DFT results

Crystal & Symmetry & System & Functional & Remark & Result \\
\hline
Si2TeS3 & C2 & - & PET-MAD-S 1.6+D3(BJ) (machine-learned potential) & - & mean atomic volume 24.7 Å3/atom \\
Mn₂Cd₂AsPI₂ & P3m1 & periodic 1/1 multilayer & r2SCAN+rVV10 & - & magnetic moment 1.12 μ_B/atom \\
B₄N₂AsP & R3m & periodic 1/1 multilayer & PET-OMat-S (machine-learned potential) & - & bulk elastic modulus 193 GPa \\
Mg₃S₂Se & R3 & - & PET-MAD-S 1.6 (machine-learned potential) & - & mean atomic volume 23.9 Å3/atom \\
PdNiTe₂Se₂ & P2/m & periodic 1/1 multilayer & DFT-PBEsol & - & ΔE_f -0.29 eV per atom \\
NiAuZn2 & P4/mmm & - & MACE-MPA-0 (machine-learned potential) & - & ΔE_f -0.20 eV per atom \\
MoVTe₂Se₂ & P3m1 & - & rev-vdW-DF2 & - & density 6.850 g/cc; average nearest-neighbor distance 2.585 Å; cell length a 3.435 Å; lattice constant c 13.28 Å; average bond length from Te to its 3 closest atoms 2.717 Å \\
CsInCl₃ & Fm3̄m & - & DFT-PBE & - & hole effective mass m_h* harmonically averaged over directions 0.748 m₀ \\
stannic sulfide & - & 2D sheet, bilayer, 0° twist, S atop S & DFT (r2SCAN) & - & IP 7.05 eV \\
HfSeTe & - & 2D sheet, double layer, interlayer rotation 180°, Te at the Hf top site & PBE+D3(BJ) & - & N(E) within ~0.2 eV of E_F 0.221 states/eV per atom; interlayer binding energy of the bilayer 0.395 J/m² \\
Pb3CdS4 & R-3m & - & DFT-PBE & - & ΔE_f -0.57 eV per atom \\
PbHgTe₂ & - & 2D sheet, parallel-stacked bilayer with Te in the hollow position & hybrid DFT (HSE06) & doubtful & E_vac − E_CBM 4.48 eV \\